Calculated properties

Formula  Case  Theory  Remark  Result
a-InGaZnO (In:Ga:Zn = 1:3:6)  Zn atom (neighbours O at 1.95, 2.11 and 2.23 Å; H at 1.73 Å; nearest metal Zn at 2.67 Å; 1.66 Å from the defect) at an O vacancy with one H 2.3 Å away (charge -1; as H on metal; the missing O was bonded to 1 Ga and 3 Zn; the metals nearest to the vacant site are Ga at 1.5 Å, Zn at 1.7 Å, Zn at 1.7 Å, Zn at 2.6 Å and In at 3.4 Å)  r²SCAN ΔSCF  not checked against measurements; a learned potential made the glass; metals trap two of the electrons, and in HSE06 such forms are almost never as stable as charge +1; without the cell's charged background, about 0.2 eV higher per unit of positive charge  core-level Zn 2p binding-energy shift (relative to its element's mean in the defect-free film) 0.21 eV
a-InGaZnO (In:Ga:Zn = 5:1:6)  Zn atom (neighbours O at 1.95, 1.97 and 1.98 Å; H at 1.66 Å; nearest metal Zn at 2.92 Å; 1.66 Å from the defect) at an O vacancy holding two H (charge +2; as one H on metal and a hydroxyl; the missing O was bonded to 1 In and 2 Zn; nearest metals Zn at 1.9 Å, Zn at 2.0 Å, In at 2.2 Å, Zn at 2.7 Å and Zn at 3.1 Å)  HSE06 ΔSCF on r²SCAN geometries  not checked against measurements; a learned potential made the glass; without the cell's charged background, about 0.2 eV higher per unit of positive charge  core-level Zn 2p binding-energy shift (relative to its element's mean in the defect-free film) 0.05 eV
a-HfO2/a-In3GaZn2O8 stack  Zn atom (bonded to 3 O at 1.82 to 1.93 Å; 3.4 Å from the defect's centre; 1.6 Å into the amorphous In3GaZn2O8 from the interface) at an O vacancy with 2 Al in place of 2 Hf beside it (charge 0; 1.1 Å into the amorphous HfO2 from the interface) in a stack  HSE06 ΔSCF  atoms' shifts narrowly missed their lab check; one small model of the interface; includes a wider rearrangement of the stack; atoms move off their sites  core-level Zn 2p binding-energy shift (relative to the mean line inside the amorphous In3GaZn2O8 without the defect) 0.80 eV
a-InGaZnO (In:Ga:Zn = 2:1:3)  Zn atom (with a share of the trapped electrons; neighbours O at 1.96, 1.96 and 1.97 Å; H at 1.61 Å; nearest metal Zn at 2.83 Å; 1.61 Å from the defect) at an O vacancy holding one H (charge -1; as H on metal; the missing O was bonded to 2 In and 2 Zn; nearest metals Zn at 1.5 Å, In at 1.7 Å, Zn at 2.1 Å, In at 2.5 Å and In at 3.5 Å)  r²SCAN ΔSCF  not checked against measurements; a learned potential made the glass; it may ionize in a larger cell; metals trap two of the electrons, and in HSE06 such forms are almost never as stable as charge +1; without the cell's charged background, about 0.2 eV higher per unit of positive charge  core-level Zn 2p binding-energy shift (relative to its element's mean in the defect-free film) -0.34 eV
non-crystalline Ga-Zn oxide of metal composition Ga:Zn = 1:5  Zn atom (neighbours O at 1.89, 1.92 and 1.97 Å; nearest metal Zn at 2.82 Å; 2.06 Å from the defect) at an O vacancy (charge +2; the missing O was bonded to 4 Zn; nearest metals Zn at 2.1 Å, Zn at 2.4 Å, Zn at 2.6 Å, Zn at 3.0 Å and Ga at 3.2 Å)  LAK ΔSCF on r²SCAN geometries  not checked against measurements; a learned potential made the glass; includes a lasting rearrangement of the glass; without the cell's charged background, about 0.2 eV higher per unit of positive charge  core-level Zn 2p binding-energy shift (relative to its element's mean in the defect-free film) 0.96 eV
non-crystalline In-Zn oxide of metal composition In:Zn = 1:5  Zn atom (neighbours O at 1.86, 1.87 and 1.97 Å; nearest metal Zn at 2.91 Å; 2.49 Å from the defect) at an O vacancy (charge +2; the missing O was bonded to 4 Zn; nearest metals Zn at 1.9 Å, Zn at 2.2 Å, Zn at 2.5 Å, Zn at 2.5 Å and Zn at 3.3 Å)  HSE06 ΔSCF on r²SCAN geometries  not checked against measurements; a learned potential made the glass; without the cell's charged background, about 0.2 eV higher per unit of positive charge  core-level Zn 2p binding-energy shift (relative to its element's mean in the defect-free film) 1.21 eV
non-crystalline In-Zn oxide of metal composition In:Zn = 1:2  Zn atom (with a share of the trapped electrons; neighbours O at 2.09, 2.10 and 2.12 Å; nearest metal Zn at 2.61 Å; 1.65 Å from the defect) at an O vacancy holding one H (charge -1; as H on metal; the missing O was bonded to 4 Zn; nearest metals Zn at 1.6 Å, Zn at 1.6 Å, Zn at 1.8 Å, Zn at 2.1 Å and Zn at 3.3 Å)  HSE06 ΔSCF on r²SCAN geometries  not checked against measurements; a learned potential made the glass; it may ionize in a larger cell; metals trap two of the electrons, and in HSE06 such forms are almost never as stable as charge +1; without the cell's charged background, about 0.2 eV higher per unit of positive charge  core-level Zn 2p binding-energy shift (relative to its element's mean in the defect-free film) 0.13 eV
cubic ZnS  tin dopant on a zinc site, charge 0, atom: Zn with 4 S at 2.33 to 2.34 Å, 4.1 Å from the defect  r²SCAN ΔSCF  such values missed their lab check, which had only other elements  core-level Zn 2p binding-energy shift (relative to the perfect crystal) 0.05 eV; initial-state part of the Zn 2p shift (relative to the perfect crystal) 0.06 eV; final-state (screening) part of the Zn 2p shift (relative to the perfect crystal) -0.01 eV
InGaZnO4 in a low-density amorphous state at 5.24 g/cm³  Zn atom (neighbours O at 1.91, 1.98 and 2.05 Å; H at 1.62 Å; nearest metal Zn at 2.76 Å; 1.62 Å from the defect) at an O vacancy with one H 2.6 Å away (charge -1; as H on metal; the missing O was bonded to 2 In and 2 Zn; the metals nearest to the vacant site are In at 1.6 Å, In at 2.0 Å, Zn at 2.2 Å, Zn at 2.3 Å and Ga at 3.4 Å)  HSE06 ΔSCF on r²SCAN geometries  not checked against measurements; a learned potential made the glass; metals trap two of the electrons, and in HSE06 such forms are almost never as stable as charge +1; without the cell's charged background, about 0.2 eV higher per unit of positive charge  core-level Zn 2p binding-energy shift (relative to its element's mean in the defect-free film) -0.19 eV
a-Al2O3/a-InGaZn4O7 stack  Zn atom (bonded to 3 O at 1.93 to 2.10 Å and 1 N at 2.04 Å; bonded to the added N; 5.4 Å into the amorphous InGaZn4O7 from the interface) at N on O's site with added H (charge 0; 6.8 Å into the amorphous InGaZn4O7 from the interface) in a stack  r²SCAN ΔSCF on HSE06 geometries  atoms' shifts narrowly missed their lab check; one small model of the interface; includes a wider rearrangement of the stack  core-level Zn 2p binding-energy shift (relative to the same atom without the defect) 0.32 eV
non-crystalline Ga-Zn oxide of metal composition Ga:Zn = 1:2  Zn atom (neighbours O at 1.94, 1.98 and 2.02 Å; H at 1.60 Å; nearest metal Zn at 2.65 Å; 1.6 Å from the defect) at an O vacancy holding one H (charge -1; as H on metal; the missing O was bonded to 1 Ga and 2 Zn; nearest metals Zn at 1.3 Å, Zn at 2.0 Å, Ga at 2.7 Å, Ga at 3.2 Å and Ga at 3.4 Å)  HSE06 ΔSCF on r²SCAN geometries  not checked against measurements; a learned potential made the glass; metals trap two of the electrons, and in HSE06 such forms are almost never as stable as charge +1; without the cell's charged background, about 0.2 eV higher per unit of positive charge  core-level Zn 2p binding-energy shift (relative to its element's mean in the defect-free film) 0.08 eV